DFT results

crystal & symmetry & case & method & remark & work function Φ [eV] \\
\hline
Ta$_2$IrAl$_3$ & P6$_3$/mmc & (10$\bar{1}$0) surface plane, 13.3 Å thick film & DFT-r2SCAN & - & 4.02 \\
Ni$_3$CuAl$_2$ & P4/mmm & (110) surface plane, 4.1 Å thick film & DFT-PBEsol & - & 4.76 \\
Ni$_3$Sb & I4/mmm & (100) surface plane, 3.7 Å thick film & DFT-HSE06 & - & 4.69 \\
VMo & Fd$\bar{3}$m & (111) surface plane, 10.5 Å thick film & DFT-r2SCAN & - & 3.77 \\
Ta$_3$WC$_3$ & R3m & (11$\bar{2}$0) surface plane, 6.1 Å thick film & DFT-PBEsol & - & 4.17 \\
Sc2Zr3Zn2 & R3m & (11-20) surface, 9.5 Å film & HSE03 & - & 3.69 \\
Hf$_5$CoZn$_4$ & P4/mmm & (110) surface plane, 9.1 Å thick film & DFT-HSE06 & - & 4.32 \\
PtPd$_4$Bi & - & film with its surfaces parallel to the (010) planes, ~8 Å thick, indexed on the ordered crystal's axes, outermost Pd replaced by Au & HSE12 & - & 4.94 \\
HfCuZn & P$\bar{6}$m2 & (11$\bar{2}$0) surface plane, 8.6 Å thick film & DFT-HSE06 & - & 4.42 \\
La$_4$Ag$_3$Sn & I4/mmm & (100) surface plane, 5.4 Å thick film & DFT-r2SCAN & - & 2.84 \\
ordered AlP$_{0.5}$As$_{0.5}$ & P$\bar{6}$m2 & (11$\bar{2}$0) surface plane, 5.5 Å thick film & PBEsol+D3(BJ) & doubtful & 5.44 \\
CoPt2Pd & R-3m & (11-20) surface, 8.1 Å film & DFT-PBEsol & - & 5.08 \\
IrNi$_4$Zn$_5$ & P4/mmm & (110) surface plane, 8.3 Å thick film & DFT (LDA) & - & 4.80 \\
BaYAg2 & P4/mmm & (110) surface, 8.0 Å film & DFT (LDA) & - & 2.00 \\
Sc$_3$Mn$_2$PdGe$_3$ & Amm2 & (010) surface plane, 22.5 Å thick film & DFT-PBEsol & not the ground state & 3.54 \\
YbHg3 & P63/mmc & (0001) surface, 9.9 Å film & DFT-PBEsol & - & 3.98 \\
Pt$_4$Sn & Imma & (001) surface plane, 7.3 Å thick film & DFT-PBEsol & - & 4.99 \\
Fe$_2$Co$_2$Ni & R3m & (11$\bar{2}$0) surface plane, 4.9 Å thick film & AM05 & - & 3.74 \\
Rh$_4$Zn$_3$Sb & I4/mmm & (100) surface plane, 10.8 Å thick film & DFT-r2SCAN & - & 4.72 \\
Ag2Zn3Ga2 & C2/m & (001) surface, 6.5 Å film & DFT-HSE06 & doubtful & 4.57 \\
Y$_2$GeSb & Cmcm & (001) surface plane, 8.2 Å thick film & SG4 & - & 3.46 \\
PtBi$_2$ & Pnnm & (010) surface plane, 10.2 Å thick film & DFT-HSE06 & - & 4.24 \\
MnRhAs & P6$_3$mc & (11$\bar{2}$0) surface plane, 8.1 Å thick film & DFT-HSE06 & - & 4.76 \\
TaIr3 & R-3m & (0001) surface, 4.5 Å film & rev-vdW-DF2 & - & 5.09 \\